{"formula": "Ge", "sg": "Ia-3", "case": "(110) surface, 4.9 Å film, hydrogen-capped", "xc": "GGA-PBE", "remark": "doubtful: it includes the strain energy of another functional's geometry", "surface energy γ relative to the bulk crystal and gas-phase H2 [J/m^2]": 0.392}
{"formula": "silicon-XII (10-11) surface", "case": "slab thickness 5.8 Å, H-passivated", "xc": "PET-OMat-S (machine-learned potential)", "surface energy γ relative to the bulk crystal and gas-phase H2 [J/m^2]": 0.041}
{"formula": "2H-SiC", "sg": "P63mc", "case": "(10-10) surface, 13.3 Å film, hydrogen-capped", "xc": "GGA-PBE", "remark": "doubtful: it includes the strain energy of another functional's geometry", "surface energy γ relative to the bulk crystal and gas-phase H2 [J/m^2]": -0.068}
{"formula": "wurtzite SiGe (10-10) surface", "case": "slab thickness 6.8 Å, H-passivated", "xc": "PET-MAD-S 1.6 (machine-learned potential)", "surface energy γ relative to the bulk crystal and gas-phase H2 [J/m^2]": 0.279}
{"formula": "zinc-blende SnGe (110) surface", "case": "slab thickness 4.4 Å, H-passivated", "xc": "PET-OMAD-S (machine-learned potential)", "surface energy γ relative to the bulk crystal and gas-phase H2 [J/m^2]": 0.401}
{"formula": "SiSn (001) surface", "sg": "Pmma", "case": "slab thickness 12.2 Å, H-passivated", "xc": "GGA-PBE", "surface energy γ relative to the bulk crystal and gas-phase H2 [J/m^2]": 0.836}